{"formula": "NiNb₂N₄", "sg": "No. 12", "xc": "r2SCAN meta-GGA", "highest magnetic moment on any atom [μB]": 1.05, "μ_0M [T]": 0.00, "abs((N_↑ − N_↓)/(N_↑ + N_↓)) at E_F [%]": 0.00, "E(lowest non-FM order) − E(FM) [meV per magnetic atom]": -9}
{"formula": "La₂NiInO₆", "sg": "No. 14", "xc": "r2SCAN+U", "highest magnetic moment on any atom [μB]": 1.09, "μ_0M [T]": 0.09, "E(lowest non-FM order) − E(FM) [meV per magnetic atom]": 11}
{"formula": "Mn₄SiO₁₀", "sg": "No. 113", "xc": "r2SCAN+U", "highest magnetic moment on any atom [μB]": 2.52, "μ_0M [T]": 0.00, "E(lowest non-FM order) − E(FM) [meV per magnetic atom]": -31}
{"formula": "Ni₂ScO₃", "sg": "No. 11", "xc": "r2SCAN+U", "highest magnetic moment on any atom [μB]": 1.67, "μ_0M [T]": 0.00, "E(lowest non-FM order) − E(FM) [meV per magnetic atom]": -5}
{"formula": "Fe₃Pt", "sg": "No. 223", "xc": "r2SCAN meta-GGA", "highest magnetic moment on any atom [μB]": 3.05, "μ_0M [T]": 2.06, "abs((N_↑ − N_↓)/(N_↑ + N_↓)) at E_F [%]": 50, "E(lowest non-FM order) − E(FM) [meV per magnetic atom]": 243, "experimental value": "Fe3Pt (Cu3Au (L1_2) type, ordered, Pm-3m): saturation moment per atom = 2.2 μB (extrapolated to 0 K, magnetization); Fe3Pt (ordered fcc, Pm-3m): ordered moment = 2.7 μB (for Fe)"}
{"formula": "Gd2NbO5", "sg": "Cm", "xc": "r2SCAN meta-GGA", "highest magnetic moment on any atom [μB]": 6.87, "μ_0M [T]": 0.00, "E(lowest non-FM order) − E(FM) [meV per magnetic atom]": -4}
{"formula": "Ti₂V₄CoGa₃", "sg": "No. 166", "xc": "r2SCAN meta-GGA", "highest magnetic moment on any atom [μB]": 1.61, "μ_0M [T]": 0.00, "abs((N_↑ − N_↓)/(N_↑ + N_↓)) at E_F [%]": 0.00}
{"formula": "Cr5B2", "sg": "Cmmm", "xc": "r2SCAN meta-GGA", "highest magnetic moment on any atom [μB]": 2.40, "μ_0M [T]": 0.00, "abs((N_↑ − N_↓)/(N_↑ + N_↓)) at E_F [%]": 6}
{"formula": "YMn₂GeC", "sg": "No. 63", "xc": "r2SCAN meta-GGA", "highest magnetic moment on any atom [μB]": 2.50, "μ_0M [T]": 0.00, "abs((N_↑ − N_↓)/(N_↑ + N_↓)) at E_F [%]": 0.00, "E(lowest non-FM order) − E(FM) [meV per magnetic atom]": -86}
{"formula": "Mn₅Ga₃Ge₂", "sg": "No. 63", "xc": "r2SCAN meta-GGA", "remark": "the magnetic order is undecided", "highest magnetic moment on any atom [μB]": 3.52, "μ_0M [T]": 0.00, "abs((N_↑ − N_↓)/(N_↑ + N_↓)) at E_F [%]": 0.00, "E(lowest non-FM order) − E(FM) [meV per magnetic atom]": -15}
{"formula": "Ta₂Se₅", "sg": "No. 11", "xc": "r2SCAN+rVV10", "highest magnetic moment on any atom [μB]": 0.40, "μ_0M [T]": 0.00, "abs((N_↑ − N_↓)/(N_↑ + N_↓)) at E_F [%]": 5, "E(lowest non-FM order) − E(FM) [meV per magnetic atom]": -25}
{"formula": "CuCoVO₄", "sg": "No. 74", "xc": "r2SCAN+U+rVV10", "highest magnetic moment on any atom [μB]": 2.61, "μ_0M [T]": 0.00, "E(lowest non-FM order) − E(FM) [meV per magnetic atom]": -1}
{"formula": "MgTi₄V₇O₁₆", "sg": "No. 166", "xc": "r2SCAN+U", "remark": "the magnetic order is undecided", "highest magnetic moment on any atom [μB]": 2.14, "μ_0M [T]": 0.00, "E(lowest non-FM order) − E(FM) [meV per magnetic atom]": -187}
{"formula": "YSc₂Ge", "sg": "No. 86", "xc": "r2SCAN meta-GGA", "highest magnetic moment on any atom [μB]": 0.28, "μ_0M [T]": 0.00, "abs((N_↑ − N_↓)/(N_↑ + N_↓)) at E_F [%]": 0.00, "E(lowest non-FM order) − E(FM) [meV per magnetic atom]": -4}
{"formula": "Ca₃MoO₅", "sg": "No. 14", "xc": "r2SCAN meta-GGA", "remark": "the magnetic order is undecided", "highest magnetic moment on any atom [μB]": 1.03, "μ_0M [T]": 0.00, "E(lowest non-FM order) − E(FM) [meV per magnetic atom]": -1}
{"formula": "Mn2WO5", "sg": "P-1", "xc": "r2SCAN+U", "highest magnetic moment on any atom [μB]": 4.13, "μ_0M [T]": 0.00, "E(lowest non-FM order) − E(FM) [meV per magnetic atom]": -30}
{"formula": "ThVO₄", "sg": "No. 36", "xc": "HSE06 hybrid DFT", "highest magnetic moment on any atom [μB]": 0.71, "μ_0M [T]": 0.00, "E(lowest non-FM order) − E(FM) [meV per magnetic atom]": -18}
{"formula": "NaSrNbVO₆", "sg": "No. 98", "xc": "r2SCAN meta-GGA", "remark": "the magnetic order is undecided", "highest magnetic moment on any atom [μB]": 0.95, "μ_0M [T]": 0.10, "abs((N_↑ − N_↓)/(N_↑ + N_↓)) at E_F [%]": 100, "E(lowest non-FM order) − E(FM) [meV per magnetic atom]": 3.3}
{"formula": "V₃As₂Se₃", "sg": "No. 12", "xc": "r2SCAN+rVV10", "highest magnetic moment on any atom [μB]": 1.85, "μ_0M [T]": 0.00, "abs((N_↑ − N_↓)/(N_↑ + N_↓)) at E_F [%]": 0.00, "E(lowest non-FM order) − E(FM) [meV per magnetic atom]": -50}
{"formula": "CuFe2O4", "sg": "Imma", "xc": "r2SCAN+U", "highest magnetic moment on any atom [μB]": 3.92, "μ_0M [T]": 0.00, "E(lowest non-FM order) − E(FM) [meV per magnetic atom]": -181, "experimental value": "CuFe2O4 (phase not stated): saturation magnetisation = 0.17 T (298 K)"}
{"formula": "CoGaB", "sg": "Immm", "xc": "r2SCAN meta-GGA", "remark": "the magnetic order is undecided", "highest magnetic moment on any atom [μB]": 0.52, "μ_0M [T]": 0.00, "abs((N_↑ − N_↓)/(N_↑ + N_↓)) at E_F [%]": 0.00, "E(lowest non-FM order) − E(FM) [meV per magnetic atom]": -4}
{"formula": "Ca₂TiVN₄", "sg": "No. 11", "xc": "r2SCAN meta-GGA", "highest magnetic moment on any atom [μB]": 0.49, "μ_0M [T]": 0.00, "abs((N_↑ − N_↓)/(N_↑ + N_↓)) at E_F [%]": 0.00, "E(lowest non-FM order) − E(FM) [meV per magnetic atom]": -28}
{"formula": "CrFeNi₂", "sg": "No. 139", "xc": "r2SCAN meta-GGA", "remark": "the magnetic order is undecided", "highest magnetic moment on any atom [μB]": 3.01, "μ_0M [T]": 0.00, "abs((N_↑ − N_↓)/(N_↑ + N_↓)) at E_F [%]": 0.00, "E(lowest non-FM order) − E(FM) [meV per magnetic atom]": -245}
{"formula": "Ca2Ru3O8", "sg": "C2/m", "xc": "r2SCAN meta-GGA", "highest magnetic moment on any atom [μB]": 1.18, "μ_0M [T]": 0.00, "E(lowest non-FM order) − E(FM) [meV per magnetic atom]": -54}
{"formula": "KBi₂ScTiOs₂O₁₂", "sg": "No. 146", "xc": "HSE06 hybrid DFT", "highest magnetic moment on any atom [μB]": 1.36, "μ_0M [T]": 0.00, "E(lowest non-FM order) − E(FM) [meV per magnetic atom]": -63}
{"formula": "Sc₂GaTiO₅", "sg": "No. 2", "xc": "r2SCAN+U", "remark": "the magnetic order is undecided", "highest magnetic moment on any atom [μB]": 0.67, "μ_0M [T]": 0.07, "abs((N_↑ − N_↓)/(N_↑ + N_↓)) at E_F [%]": 11, "E(lowest non-FM order) − E(FM) [meV per magnetic atom]": -1}
{"formula": "Cu₂Sn₂O₅", "sg": "No. 1", "xc": "r2SCAN+rVV10", "highest magnetic moment on any atom [μB]": 0.60, "μ_0M [T]": 0.04, "abs((N_↑ − N_↓)/(N_↑ + N_↓)) at E_F [%]": 56}
{"formula": "Y2HfSi", "sg": "I4/mmm", "xc": "r2SCAN meta-GGA", "highest magnetic moment on any atom [μB]": 0.38, "μ_0M [T]": 0.00, "abs((N_↑ − N_↓)/(N_↑ + N_↓)) at E_F [%]": 0.00, "E(lowest non-FM order) − E(FM) [meV per magnetic atom]": -10}
{"formula": "Ti6CuGa", "sg": "P4/mmm", "xc": "r2SCAN meta-GGA", "highest magnetic moment on any atom [μB]": 1.34, "μ_0M [T]": 0.53, "abs((N_↑ − N_↓)/(N_↑ + N_↓)) at E_F [%]": 31, "E(lowest non-FM order) − E(FM) [meV per magnetic atom]": 41}
{"formula": "Ba3Fe6O6(AsO3)2(AsO4)2", "sg": "P-1", "xc": "r2SCAN+U", "remark": "the magnetic order is undecided", "highest magnetic moment on any atom [μB]": 3.98, "μ_0M [T]": 0.00, "E(lowest non-FM order) − E(FM) [meV per magnetic atom]": -99}
{"formula": "MnFeRu₂", "sg": "No. 25", "xc": "r2SCAN meta-GGA", "highest magnetic moment on any atom [μB]": 3.29, "μ_0M [T]": 0.00, "abs((N_↑ − N_↓)/(N_↑ + N_↓)) at E_F [%]": 0.00, "E(lowest non-FM order) − E(FM) [meV per magnetic atom]": -22}
{"formula": "FeNiGe", "sg": "No. 63", "xc": "r2SCAN meta-GGA", "highest magnetic moment on any atom [μB]": 2.79, "μ_0M [T]": 0.00, "abs((N_↑ − N_↓)/(N_↑ + N_↓)) at E_F [%]": 0.00, "E(lowest non-FM order) − E(FM) [meV per magnetic atom]": -50}